DFT results

Nb3Mo3Al2 (space group No. 155) by phonons alone in r²SCAN, at 300 K → mean free path of electrons at 300 K in r2SCAN 1.4 nm
(010)-oriented Sc5Ga2O2 surface (space group No. 74) by DFT (r2SCAN) → surface energy 0.99 J/m2